DFT results

ωB97X-D3(BJ) run on gaseous Zr(iPr)(OMe)3⁻, doublet, anion of: isopropyltrimethoxozirconium (remark: the ion is at best metastable) finished: distance from central Zr to ligand C = 2.315 angstrom, shortest Zr–O bond length (central atom to ligand) = 2.000 angstrom, maximum centre-to-ligand Zr–O distance = 2.015 angstrom, smallest C–Zr–O bond angle = 88 °, widest C–Zr–O angle = 129 °, smallest O–Zr–O bond angle = 97 °
ωB97X-D3(BJ) run on gaseous ZrMeCl⁻, doublet, anion of: chloro(methyl)zirconium finished: distance between Zr and C = 2.236 angstrom, distance between Zr and Cl = 2.435 angstrom, ∠C–Zr–Cl = 145 °
PBE0-D3(BJ) run on gaseous Zr(nBu)Cl3 finished: R(Zr-C), central atom-ligand = 2.159 angstrom, shortest center-to-ligand Zr-Cl distance = 2.333 angstrom, longest Zr–Cl coordination distance at the Zr center = 2.345 angstrom, q(Zr) of the central atom, IAO = 1.28 e, net atomic charge of the central zirconium atom by Bader partitioning = 2.29 e
ωB97X-D3(BJ) run on gaseous Zr(vinyl)Cl3, name: trichloro(vinyl)zirconium finished: distance from central Zr to ligand C = 2.142 angstrom, shortest Zr–Cl bond length (central atom to ligand) = 2.323 angstrom, maximum centre-to-ligand Zr–Cl distance = 2.340 angstrom, smallest C–Zr–Cl bond angle = 107 °, widest C–Zr–Cl angle = 110 °, smallest Cl–Zr–Cl bond angle = 108 °
PBE0-D3(BJ) run on gaseous ZrEtCl3 finished: R(Zr-C), central atom-ligand = 2.172 angstrom, R(Zr-Cl), central atom-ligand = 2.334 angstrom, q(Zr) of the central atom, IAO = 1.32 e, net atomic charge of the central zirconium atom by Bader partitioning = 2.30 e
PBE0-D3(BJ) run on gaseous ZrPh4 finished: R(Zr-C), central atom-ligand = 2.208 angstrom, q(Zr) of the central atom, IAO = 1.38 e, net atomic charge of the central zirconium atom by Bader partitioning = 2.23 e
ωB97X-D3(BJ) run on gaseous ZrMeF3⁻, doublet, anion of: trifluoro(methyl)zirconium finished: distance between Zr and C = 2.291 angstrom, distance from central Zr to ligand F = 1.991 angstrom, smallest C–Zr–F bond angle = 93 °, widest C–Zr–F angle = 134 °, smallest F–Zr–F bond angle = 99 °, largest F–Zr–F bond angle = 149 °
ωB97X-D3(BJ) run on gaseous ZrMeCl3⁻, doublet, anion of: trichloro(methyl)zirconium finished: distance between Zr and C = 2.255 angstrom, distance from central Zr to ligand Cl = 2.439 angstrom, smallest C–Zr–Cl bond angle = 96 °, widest C–Zr–Cl angle = 126 °, smallest Cl–Zr–Cl bond angle = 103 °, largest Cl–Zr–Cl bond angle = 135 °